Computed values

Calculations on a bilayer of α-In2Se3 (fourfold side up) on α-In2Se3 (fourfold side down) midway between AbBcA BaCcB and AbBcA CbAaC stacking (in-plane lattice strained +4% along both axes, site letters run upward, cations lowercase and anions uppercase) with HSE06-D3(BJ) on r²SCAN+rVV10 geometries (remark: not checked against measurements; sensitive to the layer spacing, which this method didn't relax) yield a total energy relative to the AbBcA BaCcB stacking of 43.55 meV per unit cell.